{"formula": "pristine W(110)", "case": "reaction Mo(cht)(CO)3 → C10H7MoO3* + H* (by C-H scission; Mo(cht)(CO)3 = tricarbonyl(cycloheptatriene)molybdenum) at a full inhibitor layer of aniline (bound by aniline → C6H6N* + ½ H2; 2.7 per nm²), less one molecule per cell,, A = 1.48 nm² per cell", "xc": "r2SCAN+rVV10", "net Bader charge of the reacting W atom at the TS [e]": 0.42, "net Bader charge of the reacting C atom at the TS [e]": -0.42, "net Bader charge of the reacting H atom at the TS [e]": -0.21}